Computed values

r2SCAN+D3(BJ)-ATM run on TiTe (P-6m2) finished: density of states within about 0.2 eV of the Fermi energy = 0.292 states/eV per atom, average Fermi velocity = 2.064 10⁵ m/s
DFT (r2SCAN) run on Ga2Rh (Fm-3m) finished: density of states within about 0.2 eV of the Fermi energy = 0.460 states/eV per atom, average Fermi velocity = 8.742 10⁵ m/s, Hill shear modulus = 22.89 GPa, aggregate Young's modulus Y (VRH) = 65.01 GPa, elastic stiffness constant C11 = 157.5 GPa, elastic stiffness constant C12 = 124.2 GPa
optB88-vdW run on Li3Sc4Zn (P4/mmm), fixed Sc4Pd3Zn cell finished: density of states within about 0.2 eV of the Fermi energy = 1.256 states/eV per atom
DFT-PBEsol run on Fe2MnSi (Fm-3m) finished: density of states within about 0.2 eV of the Fermi energy = 1.002 states/eV per atom, average Fermi velocity = 1.350 10⁵ m/s, spin polarization P close to the Fermi level = 97.74 %, maximum local spin moment = 2.373 μ_B
hybrid DFT (HSE06) run on Pd3In2Sn3 (R-3m), at 10 GPa finished: density of states within about 0.2 eV of the Fermi energy = 0.311 states/eV per atom
DFT (r2SCAN) run on Rh3Ga (I4/mmm) finished: density of states within about 0.2 eV of the Fermi energy = 0.732 states/eV per atom, average Fermi velocity = 2.371 10⁵ m/s
DFT-PBEsol run on ordered SrIn0.75Al0.25 (Pmm2), +1.2% shear deformation between [100] and [001] finished: density of states within about 0.2 eV of the Fermi energy = 0.567 states/eV per atom, elastic strain energy = 0.170 meV per atom, shear stress component = 0.126 GPa
MS-B86bl run on Ga2Hf3 (P4/mbm) finished: density of states within about 0.2 eV of the Fermi energy = 1.038 states/eV per atom